Computed values

Crystal; Space group; System; Method; Remark; Result
Cs2PbGeBr6; R-3; at 3 GPa; r²SCAN; doubtful; static permittivity 25.9
SrCd2Al3; P6/mmm; -; PET-OMAD-S (machine-learned potential); -; bulk modulus 54 GPa
MoAu6Zn; P4/mmm; -; PBEsol; -; volume 16.6 Å³/atom
ScZrSiGeAs2; Pmm2; -; PBEsol; -; volume 18.1 Å³/atom